Within r2SCAN+rVV10, a (02-21)-oriented surface of intermetallic PtAgBi2 (space group P-3m1) is found to have an E_surf of 0.85 J/m^2.
BeCdGe2P4 (space group I-4) was studied in diffusion Monte Carlo on cohesion (with LDA's fixed nodes), where its atomisation energy per atom calculated with diffusion QMC equals 3.35 eV/atom.
Within r²SCAN, K2CaI4 (potassium calcium iodide) (space group Pbam) is found to have a mean atomic volume of 43.5 A^3/atom.
Within r2SCAN+U, Mg3Ni3MnO8 (magnesium nickel manganese oxide) (space group C2/m) is found to have a modulus of rigidity (G) of 105 GPa and a Young's modulus of elasticity of 261 GPa.
Within PBEsol+DMFT at 600 K with a fixed double counting, paramagnetic, Pr2Mn3CoGe4 (praseodymium manganese cobalt germanide) (space group P-4m2) (remark: 4f levels left out; 4f moments left out) is found to have a DMFT spectral gap in the paramagnetic state of 0.0 eV, an instantaneous local moment from dynamical mean-field theory of 3.55 μ_B and a DMFT persistent local moment of 3.35 μ_B.
Within the RPA on formation and cohesion (on r2SCAN's orbitals), intermetallic NaPtPb2 (space group Cmcm) is found to have a cohesive energy in the random-phase approximation of 3.43 eV/atom and an E_f (RPA) of -0.29 eV/atom.
magnesium orthotellurate (Mg3TeO6) (space group R-3) was studied in diffusion Monte Carlo on cohesion (with LDA's fixed nodes, against r2SCAN), where its DMC correction to E_coh equals -0.20 eV/atom.
Zn2GeS4 (space group I-42m) was studied in r²SCAN, where its enthalpy of formation equals -0.73 eV/atom.
Within r²SCAN, ZrRhAs (zirconium rhodium arsenide) (space group F-43m) is found to have a calculated energy band gap of 1.48 eV.
Within r2SCAN+rVV10, gamma-barium pentafluoroaluminate is found to have an enthalpy of formation of -4.11 eV/atom.
Within r²SCAN, SrCuF4 (space group I4/mcm) is found to have a magnetic moment per atom of 0.00 Bohr magnetons per atom.
Within r²SCAN, yttrium monoxide (YO) (space group R-3m) is found to have a mean atomic volume of 18.1 A^3/atom.
Within PBEsol+DMFT at 600 K with a fixed double counting, paramagnetic, Heusler Ni2MnIn is found to have a DMFT spectral gap in the paramagnetic state of 0.0 eV, a largest unscreened (instantaneous) local moment along one axis within DMFT of 3.80 μ_B and a maximum persistent local magnetic moment along one axis in the paramagnetic state (DMFT) of 3.67 μ_B.
intermetallic Fe8Co (space group I4/mmm) was studied in PBEsol+DMFT at 600 K with a fixed double counting, paramagnetic, where its DMFT spectral gap in the paramagnetic state equals 0.0 eV, its largest unscreened (instantaneous) local moment along one axis within DMFT equals 2.47 μ_B and its maximum persistent local magnetic moment along one axis in the paramagnetic state (DMFT) equals 2.00 μ_B.
MgPt3Ga2 (space group P63/mmc) was studied in r²SCAN, where its magnetic moment per atom equals 0.00 Bohr magnetons per atom.
Mn2FeB2 (manganese iron boride) (space group P4/mbm) was studied in r2SCAN+DMFT at 600 K with a fixed double counting, where its DMFT magnetic-ion character of the band-edge states (lesser of the two edge values, 0 if there is no gap or a broad band defines it) equals 0.00 %.